## Ac2BeO4 (P21/c)
r2SCAN meta-GGA results
theoretical density: 9.10 g cm⁻³
energy relative to competing phases: 3 meV atom⁻¹
cohesive energy: 6.59 eV per atom

## Ga2CaSrLi2N4 (P2_1/c, #14), site: Sr
an estimate of Ce³⁺'s light (r2SCAN+U ΔSCF and a learned potential's force constants, scaled to measurement) results
estimated Ce³⁺ 5d→4f emission energy: 1.87 eV

## Sn3SiS8 (C2/m, #12)
r2SCAN+rVV10 results
magnetization M: 0.00 μB/atom

## Nb2Hg2O7 (Fd-3m, #227)
r2SCAN+rVV10 results
shear modulus G: 76 GPa
elastic modulus: 199 GPa

## Sr5Te2S3 (R-3m, #166)
HSE06 with spin-orbit coupling results
HSE06 Rashba fraction of the CBM spin texture: 0.00 %
valley splitting energy at the top of the valence band with the HSE06 hybrid functional: 0.000 meV
Eg^dir − Eg (HSE06+SOC): 0.88 eV

## AlBe3CuO5 (P6_3mc, #186), (10-10) surface plane
r2SCAN meta-GGA results
remark: may be polar
γ_surf: 2.02 J m-2

## Pt3Bi4 (R-3m)
r2SCAN+D4 results
formation energy from the elements: -0.20 eV per atom

## ZrCuNS (R-3m, #166)
r2SCAN meta-GGA results
magnetization M: 0.00 μB/atom

## Au4Al3 (I4/mmm), (110) surface
r2SCAN meta-GGA results
work function: 4.68 eV

## MnAg11GeAs3Se16 (Cm, #8)
r2SCAN+rVV10 results
theoretical density: 5.89 g cm⁻³
energy relative to competing phases: 55 meV atom⁻¹
cohesive energy: 3.10 eV per atom

## BaAg2GeS4 (I-42m)
DD-r2SCANH with spin-orbit coupling results
calculated Eg: 2.08 eV
experiment: band gap 2.12 eV (tetragonal)

## SrMg2N2 (P63/mmc)
HSE06 hybrid DFT results
cell volume per atom: 14.2 Å3/atom

## Pd3Na2RbP2 (R-3m, #166), (0001) surface plane
r2SCAN meta-GGA results
remark: on (0001), S next to Na and Rb, H to P
r2SCAN final-state (FS) energy of H2S split into neighbouring adsorbates: -1.00 eV

## Cu(NO3)2 (R-3), (11-23) surface
r2SCAN+U+rVV10 results
remark: perhaps lowered by a distortion
γ_surf: 0.42 J m-2

## Cu4MgSc (F-43m, #216)
r2SCAN meta-GGA results
shear modulus G: 56 GPa
elastic modulus: 145 GPa

## LiVF6 (P21)
the RPA on two polymorphs (on r2SCAN's orbitals) results
energy above the other polymorph in the random phase approximation: 26 meV atom⁻¹

## GaTi2N (Cmcm, #63), (010) surface plane
r2SCAN meta-GGA results
work function: 4.75 eV

## SrSi4O9 (P2_1, #4)
r2SCAN meta-GGA results
formation energy from the elements: -3.08 eV per atom

## NiY3Te2 (C2/m, #12)
r2SCAN meta-GGA results
theoretical density: 5.90 g cm⁻³
energy relative to competing phases: 86 meV atom⁻¹
cohesive energy: 4.71 eV per atom
DOS(EF): 0.56 per eV per atom

## TbCoP (P63/mmc), no spin
r2SCAN meta-GGA results
theoretical density: 8.19 g cm⁻³
DOS(EF): 0.923 per eV per atom

## Ru7Sr4Sb8 (Pmma, #51)
r2SCAN meta-GGA results
formation energy from the elements: -0.53 eV per atom

## ditantalum silicide (I4/mcm, #140)
DFT (PBEsol) results
magnetization M: 0.00 μB/atom

## Sc8B8N3Br (P3m1, #156)
r2SCAN meta-GGA results
theoretical density: 4.14 g cm⁻³
energy relative to competing phases: 53 meV atom⁻¹
cohesive energy: 6.16 eV per atom
DOS(EF): 0.25 per eV per atom

## CaMg2Zr3N6 (P-3m1)
r2SCAN meta-GGA results
theoretical density: 5.12 g cm⁻³
energy relative to competing phases: 15 meV atom⁻¹
cohesive energy: 5.92 eV per atom